r2SCAN run on an O vacancy with added H near the interface of monoclinic HfO2(001) on amorphous SiO2, 2.0 Å into the amorphous SiO2 from interface 1 (remark: one site in one model; the passivant doesn't stay bonded at the defect; includes a wider rearrangement of the stack; not checked against measurements) finished: binding energy (positive if bound) relative to interstitial H 3.2 Å into the amorphous SiO2 (Fermi level at the VBM of monoclinic HfO2) = -0.56 eV